Computed values

CuCo3 in No. 59
functional: DFT (PBEsol)
enthalpy of formation: 0.1 eV atom⁻¹

Sn2TiS6 in No. 162
functional: rev-vdW-DF2
enthalpy of formation: -0.8 eV atom⁻¹

SnZnCu2Se2Te2 in No. 5
functional: DFT (r2SCAN)
enthalpy of formation: -0.4 eV atom⁻¹

Pt3PdGe8 in No. 221
functional: LAK
remark: doubtful: it includes the strain energy of another functional's geometry
enthalpy of formation: -0.2 eV atom⁻¹

TaHfSi3C5 in No. 8
functional: DFT (PBEsol)
enthalpy of formation: 0.0 eV atom⁻¹

Zr2TaHfGe2 in No. 99
functional: LAK
enthalpy of formation: -0.4 eV atom⁻¹

LaTa2Sn2 in I4/mmm
functional: PET-OMAD-S (machine-learned potential)
enthalpy of formation: -0.2 eV atom⁻¹

RbB3S5 in No. 1
functional: BLYP+D3(BJ)
remark: doubtful: it includes the strain energy of another functional's geometry
enthalpy of formation: -0.9 eV atom⁻¹

AlCuCo in No. 107
functional: DFT (LDA)
remark: doubtful: it includes the strain energy of another functional's geometry
enthalpy of formation: -0.3 eV atom⁻¹

C12H10Br2CdN2O4 in No. 2
functional: MS2
remark: doubtful: it includes the strain energy of another functional's geometry
enthalpy of formation: -0.4 eV atom⁻¹

fluorite hafnium oxide
functional: DFT (LDA)
remark: doubtful: it includes the strain energy of another functional's geometry
enthalpy of formation: -3.8 eV atom⁻¹
observed: HfO2 (monoclinic, P21/c): formation enthalpy = -1144.7 kJ/mol (298 K)

TiBaTe3 in No. 156
functional: DFT (PBEsol)
enthalpy of formation: -0.9 eV atom⁻¹